Simulation summary

| crystal | symmetry | functional | remark | result |
|---|---|---|---|---|
| ZrTi₂NbO₈ | P-1, #2 | PBE | doubtful | density of states N(E) averaged over approximately EF ± 0.4 eV 0.342 states/eV per atom; spin polarisation near the Fermi level 38.32 % |
| Sn₂Cd₆Se₅Te₃ | Pm, #6 | LDA | - | density of states N(E) averaged over approximately EF ± 0.4 eV 0.152 states/eV per atom |